DFT results

Q: What does DFT (r2SCAN) give for Zn4Pt2Ba3 [C2/m]?
A: The absorptive part of the interband relative permittivity at 0.5 eV is 54, the absorptive part of the interband relative permittivity at 0.75 eV is 29, the absorptive part of the interband relative permittivity at 1 eV is 23, the absorptive part of the interband relative permittivity at 1.25 eV is 22, the absorptive part of the interband relative permittivity at 1.5 eV is 16 and the absorptive part of the interband relative permittivity at 2 eV is 11.

Q: What does DFT (r2SCAN) give for WLaN3 [R3c]?
A: The linear pressure coefficient of Eg is -28.2 meV/GPa, the calculated band gap volume deformation potential is 5.04 eV, the calculated V(∂Eg^dir/∂V) is 4.28 eV and the inverse volume compressibility is 179 GPa.

Task: estimate the DFT (r2SCAN) result for BaMgGaSn2 [I-4m2] (remark: metallic, and in good metals electrons carry most of the heat).
Answer: carrier thermal conductivity LσT at room temperature calculated with PBEsol 13 W/mK, Pugh's ductility index (B/G) 3.60, longitudinal wave velocity 3.20 km/s, shear sound velocity 1.44 km/s, average sound velocity 1.62 km/s, characteristic Debye temperature Θ 158 K and minimum lattice thermal conductivity 0.36 W/mK

Task: estimate the DFT (r2SCAN) result for ScEuGe [I4/mmm].
Answer: Sc–Ge nearest-neighbor distance 2.91 angstrom and Eu–Ge nearest-neighbor distance 3.23 angstrom

Q: What does DFT (r2SCAN) give for ZrCa4N4 [P-1]?
A: The C45 is 9.4 GPa, the C46 is 1.7 GPa and the C56 is -0.6 GPa.

Q: What does r2SCAN+rVV10 give for U2Tl3RbSe6 [C2/m]?
A: The U–Se nearest-neighbor distance is 2.65 angstrom, the Tl–Se nearest-neighbor distance is 3.08 angstrom and the Rb–Se nearest-neighbor distance is 3.28 angstrom.

Task: estimate the DFT (r2SCAN) result for Yb3GeO [Pnma].
Answer: Bader partial charge averaged over Yb sites 1.26 e, Bader partial charge averaged over Ge sites -2.27 e and Bader partial charge averaged over O sites -1.51 e

Task: estimate the r2SCAN+rVV10 shifted to the HSE06 gap result for C18H17IO3 [P2_1].
Answer: optical absorption edge at 1 μm⁻¹ (direct transitions only) 4.01 eV, calculated onset–gap separation (E_onset − E_gap) 1.28 eV, optical absorption edge at 10 μm⁻¹ (direct transitions only) 4.49 eV, coefficient of direct absorption for 589 nm light 0.00 per μm and limiting efficiency of a 0.5-micrometre-thick solar cell based on the direct absorption spectrum 1.4 %